DFT results

| Compound | Space group | Case | Method | Remark | Hole eff. mass (directional harmonic avg.) [m₀] |
|---|---|---|---|---|---|
| monoclinic C4H7I2NS2 | No. 9 | at p = 5 GPa | HISS | doubtful | 2.193 |